Task: estimate the HSE06 hybrid DFT result for Mg3 O4 Zn1 (space group P6₃/mmc).
Answer: HSE06 Fermi surface complexity factor for electrons 1, HSE06 electron effective mass along the lightest direction 0.34 m₀, me* (HSE06, heaviest direction) 0.36 m₀, assured n-type complexity factor calculated with the HSE06 hybrid functional 1, assured DOS mass md* for electrons from HSE06 0.34 m₀ and smallest vertical energy difference, up to 5 eV, between the electron band and the next band near the conduction band edge in HSE06 3.71 eV

Task: estimate the HSE06 hybrid DFT result for Ga5 Ir1 O15 Si3 (space group P2₁/m).
Answer: HSE06 Fermi surface complexity factor for electrons 1, HSE06 electron effective mass along the lightest direction 0.35 m₀, me* (HSE06, heaviest direction) 0.46 m₀, HSE06 minimum direct CB1–CB2 splitting near the CBM 0.86 eV, assured n-type complexity factor calculated with the HSE06 hybrid functional 1 and assured DOS mass md* for electrons from HSE06 0.40 m₀

Task: estimate the HSE06 hybrid DFT result for corundum-type In2O3 (space group R-3c).
Answer: HSE06 Fermi surface complexity factor for electrons 1, HSE06 electron effective mass along the lightest direction 0.21 m₀, me* (HSE06, heaviest direction) 0.22 m₀, assured n-type complexity factor calculated with the HSE06 hybrid functional 1, assured DOS mass md* for electrons from HSE06 0.21 m₀ and smallest vertical energy difference, up to 5 eV, between the electron band and the next band near the conduction band edge in HSE06 4.38 eV

Task: estimate the HSE06 hybrid DFT result for Ba4Zr3TiO12 (space group P4/mmm).
Answer: HSE06 Fermi surface complexity factor for electrons 2, HSE06 electron effective mass along the lightest direction 0.50 m₀, HSE06 minimum direct CB1–CB2 splitting near the CBM 0.69 eV, assured n-type complexity factor calculated with the HSE06 hybrid functional 2, assured DOS mass md* for electrons from HSE06 1.18 m₀ and smallest vertical energy difference, up to 5 eV, between the electron band and the next band near the conduction band edge in HSE06 0.69 eV

Task: estimate the HSE06 hybrid DFT result for Cd1 Mg2 O3 (space group P-3m1).
Answer: HSE06 Fermi surface complexity factor for electrons 1, HSE06 electron effective mass along the lightest direction 0.31 m₀, me* (HSE06, heaviest direction) 0.35 m₀, assured n-type complexity factor calculated with the HSE06 hybrid functional 1, assured DOS mass md* for electrons from HSE06 0.33 m₀ and smallest vertical energy difference, up to 5 eV, between the electron band and the next band near the conduction band edge in HSE06 3.88 eV

Task: estimate the HSE06 hybrid DFT result for Bi4Ti3O12 (space group Cc).
Answer: HSE06 Fermi surface complexity factor for electrons 1.3, HSE06 electron effective mass along the lightest direction 0.76 m₀, me* (HSE06, heaviest direction) 16.41 m₀, HSE06 minimum direct CB1–CB2 splitting near the CBM 0.19 eV, assured n-type complexity factor calculated with the HSE06 hybrid functional 1.3 and assured DOS mass md* for electrons from HSE06 1.35 m₀

Q: What does HSE06 hybrid DFT give for InGaO₃ II?
A: The HSE06 Fermi surface complexity factor for electrons is 1, the HSE06 electron effective mass along the lightest direction is 0.24 m₀, the me* (HSE06, heaviest direction) is 0.24 m₀, the HSE06 minimum direct CB1–CB2 splitting near the CBM is 1.89 eV, the assured n-type complexity factor calculated with the HSE06 hybrid functional is 1 and the assured DOS mass md* for electrons from HSE06 is 0.24 m₀.

Task: estimate the HSE06 hybrid DFT result for B1 H4 O8 P1 Sr2 (space group I-4).
Answer: HSE06 Fermi surface complexity factor for electrons 1, HSE06 electron effective mass along the lightest direction 0.47 m₀, me* (HSE06, heaviest direction) 0.56 m₀, HSE06 minimum direct CB1–CB2 splitting near the CBM 0.81 eV, assured n-type complexity factor calculated with the HSE06 hybrid functional 1 and assured DOS mass md* for electrons from HSE06 0.49 m₀